With r²SCAN, we obtain for SrCu2As2 in P-3m1 (+2.4% biaxial strain in the (0001) plane, other dimensions held) a density of states within about 0.2 eV of the Fermi level of 0.750 states/eV per atom, an energy relative to the unstrained cell of 10.24 meV/atom and a mean in-plane stress, positive in tension of 3.226 GPa. Calculations on cubic Laves phase Ni2Hf with vdW-DF-cx yield a density of states within about 0.2 eV of the Fermi level of 0.645 states/eV per atom.